Computed values

With PBEsol, we obtain for Ge substituting for Al (site 4 of 4) in InAl2P3 (P3m1) (1 in 16) (remark: doubtful: the moment doesn't fit the electron count, so bands are partly filled on this k-mesh) a total spin moment per cell of 0.556 μ_B and a largest atomic spin magnetic moment of 0.077 μ_B.